crystal	symmetry	method	volume [Å³/atom]
Mg2ZnP2	Pbcn	r2SCAN	19.2